With MACE-MPA-0 (machine-learned potential), we obtain for orthorhombic molybdenum hemicarbide a formation energy of -0.16 eV/atom. Experiment gives it a formation enthalpy of -52.3 kJ/mol (orthorhombic, 298 K).
Calculations on ScAlB2N4 (space group Pm) with DFT-PBEsol yield a formation energy of -1.10 eV/atom.